Calculated properties

formula & space group & system & method & defect formation energy [eV] \\
\hline
γ-CuI & F-43m & neutral Cu-on-I antisite, 32-atom cell, Cu-rich & DFT (LDA) & 3.2 \\